Calculated properties

- a-InGaZnO (In:Ga:Zn = 3:2:1), In atom (with a share of the trapped electrons; neighbours O at 2.22, 2.24, 2.26, 2.27, 2.30 and 2.58 Å; nearest metal In at 2.89 Å; 4.71 Å from the defect) at interstitial H (charge -1; as a hydroxyl; nearest metals Zn at 2.3 Å, In at 2.5 Å, Ga at 2.6 Å, In at 2.8 Å and In at 3.4 Å): DFT (r2SCAN) (remark: not checked against measurements; a learned potential made the glass; it may ionize in a larger cell; metals trap two of the electrons, and in HSE06 such forms are almost never as stable as charge +1; without the cell's charged background, about 0.2 eV higher per unit of positive charge; with the core hole its sign may differ) In 1s binding energy shift without final-state effects, relative to the In average in the defect-free film 0.40 eV, In 1s binding energy shift without final-state effects, relative to the same atom in the absence of the defect 0.15 eV
- hydrogen-covered (0001) face of 4H-SiC with bilayer-high surface steps, reaction NH2(g) + H* → NH3(g) (abstraction by a radical) at a surface C atom at a step's edge, 2.62 nm² cell: RPBE//r2SCAN+rVV10 (remark: r2SCAN+rVV10 missed its lab check on barriers) activation energy from the adsorbed state 0.30 eV, transition-state energy relative to the separated reactants 0.29 eV, reverse barrier from the adsorbed products 0.77 eV, E_a,overall incl. desorption (largest energy increase from any state to a later one) 0.30 eV
- electron-impact fragmentation of GaH3(NH3) gas into the cation GaH2(NH3)⁺ and the atomic anion H⁻: B2GP-PLYP-D3(BJ)//ωB97X-D3(BJ) (remark: not checked against measurements) thermochemical threshold at 0 K 8.50 eV
- rutile SnO2 (P4_2/mnm, #136), Fe_Sn defect, charge +1, spin 3/2, about D2h symmetry, nucleus: Fe with 6 O at 1.90 to 1.93 Å, part of the defect and with the most spin: DD-PBE0 on HSE06 geometries (remark: the ground state is unsure) spin density integrated over the atom's Voronoi cell 3.125 electrons
- w-Al0.75Sc0.25N:(Zn,O) with Zn substituting 2.08% of cations and O substituting 2.08% of anions, stress-free, one quasi-random Al35Sc12ZnN47O cell: DFT (r2SCAN) static k value perpendicular to the c-axis at fixed strain 9.16, ε_33^S (static) 11.95
- Si36N22C28H54 model of a-SiCN:H at 39 at% H, reaction Si-H + NH3 → Si-NH2 + H2 of one molecule with one Si-H bond, at one 1.47 Å bond picked as typical, with the attacked Si bonded to 1 H and 3 N, and the leaving H to 1 Si, at the transition state: r2SCAN+rVV10 (remark: the glass is a bond-switching model) net Bader charge of the silicon atom under attack 3.04 e, net Bader charge on the departing H -0.47 e, atoms-in-molecules (AIM) net charge of the molecule's nitrogen -1.47 e, Bader charge on the transferred H atom 0.34 e
- bare Si(100), with buckled dimers (p(2×2)), band of the C-H stretch of CH3 bonded to N (one mode per cell) at the reacting site after the step Hf(NEtMe)4 → Hf(NEtMe)3* + NEtMe*, 1.2 nm² cell: r2SCAN+rVV10 (remark: the product may have lower forms) average length of the bonds undergoing the stretching vibration 1.099 angstrom, interatomic force constant along the bond axis, from the Cartesian Hessian 27.8 eV/Å²
- NH2/NH-terminated β-Si3N4(0001) (6.0 NH2 nm⁻², 6.0 NH nm⁻²), band of the C-H stretch of CH3 bonded to N (mixed with the symmetric C-H stretch of CH2 bonded to C and N; the 4th highest in wavenumber of 4 such; 2 modes per cell) at the reacting site after the step N-H* + Hf(NEtMe)4 → N-Hf(NEtMe)3* + HNEtMe, 1.5 nm² cell: r2SCAN+rVV10 (remark: the product may have lower forms) average length of the bonds undergoing the stretching vibration 1.105 angstrom, interatomic force constant along the bond axis, from the Cartesian Hessian 26.3 eV/Å², proportion of the band due to the named motion 77 %
- single NO molecule interacting with a perfect freestanding hexagonal SiO2 bilayer, in its physisorption well on the way in: RPBE-D3(0) on r2SCAN+rVV10 geometries net spin moment 1 Bohr magnetons
- N at the (10-12)[1-210] symmetric tilt grain boundary in hcp Ru, one solute atom per 0.69 nm²: DFT (r2SCAN) (remark: only its sign was checked against measurements) change in Griffith work of interfacial separation per solute atom (Rice-Wang, negative if embrittling), solute kept at the site where cleavage finds it -1.28 eV, ΔW_sep (solute at its as-cleaved surface site) -0.30 J/m2
- dissociative ionization of gaseous FeO(OH) by electron impact to give FeO + OH⁺ + 2 e⁻: B2GP-PLYP-D3(BJ)//ωB97X-D3(BJ) (remark: not checked against measurements; a ground state's spin is unsure) thermochemical threshold at 0 K 17.35 eV
- gaseous RuH(PF3), name: hydrido(trifluorophosphine)ruthenium: ωB97X-D3(BJ) Hirshfeld charge on Ru 0.20 e, Hirshfeld charge on H -0.10 e, PF3 Hirshfeld charge -0.10 e, Hirshfeld spin density on Ru 0.98, Hirshfeld spin density on H -0.01, Hirshfeld spin population on the trifluorophosphine ligand 0.03
- amorphous InGaZnO4, O atom (bonded to 1 In and 2 Ga; 2.71 Å from the defect) at interstitial H (charge -1; as a hydroxyl; nearest metals Ga at 2.2 Å, Zn at 2.4 Å, Ga at 2.4 Å, In at 2.9 Å and Ga at 3.0 Å): DFT (r2SCAN) (remark: not checked against measurements; a learned potential made the glass; metals trap two of the electrons, and in HSE06 such forms are almost never as stable as charge +1; includes a lasting rearrangement of the glass; without the cell's charged background, about 0.2 eV higher per unit of positive charge; with the core hole its sign may differ) O 1s binding energy shift without final-state effects, relative to the O average in the defect-free film 0.23 eV, O 1s binding energy shift without final-state effects, relative to the same atom in the absence of the defect -0.02 eV
- non-crystalline Zr2Al2O7, reaction Al-O + NH3 → Al-NH2 + H-O of one molecule with one Al-O bond, at one 1.85 Å bond picked as typical, with the attacked Al bonded to 6 O, and the leaving O to 2 Al and 1 Zr at angles of 111° and 114° to the bond: PBE0-D3(BJ) on r2SCAN+rVV10 geometries (remark: a learned potential made the glass) computed electronic gap of the cell at k = 0 before the gas molecule enters 6.20 eV, computed cell bandgap at the Γ point with the molecule adjacent, prior to reaction 6.04 eV
- hydroxylated α-Al2O3(0001) (15.3 bridging OH per nm²) with adsorbed SiH3(OH), coverage 0.73 per nm², intact: HSE06-D3//r2SCAN+rVV10 (remark: not checked against measurements) E_ads (negative for stable adsorption) -0.88 eV
- a-InGaZnO (In:Ga:Zn = 2:1:3), O atom (neighbours Ga at 1.91 Å (which has 3 O), Zn at 1.95 Å (4 O), Ga at 1.96 Å (5 O), Zn at 2.04 Å (4 O); 2.73 Å from the defect) at an O vacancy (charge +1; the missing O was bonded to 1 In, 1 Ga and 1 Zn; nearest metals Ga at 2.0 Å, Zn at 2.2 Å, In at 2.3 Å, In at 2.9 Å and Zn at 3.2 Å): HSE06 on r2SCAN geometries (remark: a learned potential made the glass; this form is never the stable one in HSE06) local s spin magnetization inside the PAW sphere 0.005 electrons, atomic p spin population (PAW sphere) 0.039 electrons
- orthorhombic Si2CN4 (Aea2, #41), Al_C defect, with chemical potentials relative to the elements of -3.26 eV for Al and 0 eV for C: r2SCAN with HSE06 band edges (remark: the host itself is unstable; the chemical potentials are unsure; not converged with the cell's size; not checked against measurements) E_f(q = +2, E_F = E_VBM) 3.32 eV, E_f(q = +1, E_F = E_VBM) 4.21 eV, E_f(q = 0, E_F = E_VBM) 5.54 eV, E_f(q = -1, E_F = E_VBM) 7.91 eV, defect formation energy at mid-gap 5.02 eV
- a-InGaZnO (In:Ga:Zn = 1:1:2), O atom (bonded to 2 In and 1 Zn at 1.85 to 2.13 Å), defect-free, quenched sample 2: DFT (r2SCAN) (remark: such values missed their lab check; a learned potential made the glass) C_Q (e²qQ/h) of ¹⁷O 5.89 MHz, quadrupolar asymmetry parameter η_Q 0.32
- gas-phase reaction InH2(NEt2) → InH(NEt2) + H: PBE0-D3(BJ) (remark: not checked against measurements) enthalpy of bond dissociation at 298 K 287.1 kJ/mol, ΔS of reaction at T = 298 K and p = 1 bar 118 J/(mol K)
- gas-phase dissociative electron attachment e⁻ + BMe2(OAc) → BMe(OAc)⁻ + CH3: CCSD(T)//ωB97X-D3(BJ) (remark: not checked against measurements) thermochemical threshold at 0 K 2.73 eV
- product complex for the gas-phase ligand-exchange reaction TaI5 + AlH3 → TaHI4 + AlH2I, singlet: ωB97X-D3(BJ) entropy with respect to the infinitely separated reactants (298 K, 1 bar) -142.5 J/(mol K), Ta–Al bond length (additional bond between the reactants) 2.92 angstrom, Mayer bond index of the additional Ta–Al bond joining the two reactants 0.34, Ta–H bond length (additional bond between the reactants) 1.85 angstrom, Mayer bond index of the additional Ta–H bond joining the two reactants 0.51, I–Al bond length (additional bond between the reactants) 2.59 angstrom
- the reaction CoCp(CO)* → Co(Cp)* + CO* on Si-terminated CoSi2(111): r2SCAN+rVV10//rev-vdW-DF2 (remark: the same calculation in rev-vdW-DF2 missed its lab check) transition-state energy relative to the adsorbed reactant 0.49 eV
- W in place of one Ir atom 0.3 Å below the Al/Ir-terminated IrAl(110) surface: rev-vdW-DF2 (remark: this method missed its lab check on pure metals) W_Ir defect formation energy with chemical potentials from solid W and solid Ir 2.45 eV, segregation energy E_seg with respect to the same type of site at a depth of 4.4 Å (negative if this site is favoured) -0.51 eV
- unsupported (001) nanosheet comprising 12 cationic layers of orthorhombic Pca21-HfO2, polar axis c, with 1 × (F⁻ added on the positive face and O replaced by F on the negative face) per 26 Å² cell: r2SCAN+rVV10 (remark: not checked against measurements) polar displacement at the film center normalized to the bulk value (along the bulk polar direction) 109 %, magnitude of the lateral cation–anion polar displacement at the film's mid-thickness 0.002 angstrom, polar cation shift u_⊥ w.r.t. anions (film center, toward the + face) 0.312 angstrom